An O atom (bonded to 1 In and 2 Ga; 3.89 Å from the defect) at interstitial H (charge -1; as a hydroxyl; nearest metals Ga at 2.5 Å, In at 2.7 Å, Ga at 3.1 Å, In at 3.2 Å and Ga at 3.2 Å) in amorphous In-Ga oxide (In:Ga = 1:2) was studied in r2SCAN (remark: not checked against measurements; a learned potential made the glass; the structure isn't a minimum in HSE06; metals trap two of the electrons, and in HSE06 such forms are almost never as stable as charge +1; includes a lasting rearrangement of the glass; without the cell's charged background, about 0.2 eV higher per unit of positive charge; with the core hole its sign may differ), where its initial-state contribution to the O 1s binding energy shift from the average over O atoms in the defect-free film equals -0.53 eV and its initial-state O 1s core-level shift (CLS) from the same atom's binding energy in the pristine structure equals -0.30 eV. An O atom (bonded to 3 In and 1 Zn; 3.26 Å from the defect) at interstitial H (charge +1; as a hydroxyl; nearest metals In at 2.7 Å, In at 2.8 Å, Zn at 2.9 Å, Zn at 2.9 Å and Ga at 3.1 Å) in non-crystalline In–Ga–Zn oxide with [In]:[Ga]:[Zn] = 1:1:2 was studied in r2SCAN (remark: not checked against measurements; a learned potential made the glass; without the cell's charged background, about 0.2 eV higher per unit of positive charge; with the core hole its sign may differ), where its initial-state contribution to the O 1s binding energy shift from the average over O atoms in the defect-free film equals 0.36 eV and its initial-state O 1s core-level shift (CLS) from the same atom's binding energy in the pristine structure equals 0.02 eV. Within r2SCAN, an O atom (bonded to 2 In and 1 Ga; 3.53 Å from the defect) at an O vacancy holding two H (charge +2; as one H on metal and a hydroxyl; the missing O was bonded to 1 In and 2 Ga; nearest metals Ga at 1.8 Å, Ga at 2.0 Å, In at 2.6 Å, In at 3.3 Å and In at 3.3 Å) in a-InGaO (In:Ga = 2:1) (remark: not checked against measurements; a learned potential made the glass; includes a lasting rearrangement of the glass; without the cell's charged background, about 0.2 eV higher per unit of positive charge; with the core hole its sign may differ) is found to have an initial-state contribution to the O 1s binding energy shift from the average over O atoms in the defect-free film of -0.43 eV and an initial-state O 1s core-level shift (CLS) from the same atom's binding energy in the pristine structure of 0.09 eV. An O atom (bonded to 2 Ga and 1 Zn; 1.67 Å from the defect) at interstitial H (charge +1; as a hydroxyl; nearest metals Zn at 2.3 Å, Ga at 2.3 Å, Zn at 2.8 Å, Ga at 2.9 Å and Ga at 3.0 Å) in non-crystalline In–Ga–Zn oxide with [In]:[Ga]:[Zn] = 1:3:2 was studied in r2SCAN (remark: not checked against measurements; a learned potential made the glass; includes a lasting rearrangement of the glass; without the cell's charged background, about 0.2 eV higher per unit of positive charge; with the core hole its sign may differ), where its initial-state contribution to the O 1s binding energy shift from the average over O atoms in the defect-free film equals 0.09 eV and its initial-state O 1s core-level shift (CLS) from the same atom's binding energy in the pristine structure equals 0.34 eV.